Simulation summary

With r2SCAN, we obtain for Cs₆AuBiF in F4̄3m a bulk modulus B_0 of 8 GPa.

With HSE06, we obtain for NaTa2O4Cl3 in I4/mmm a calculated min. direct gap of 4.63 eV.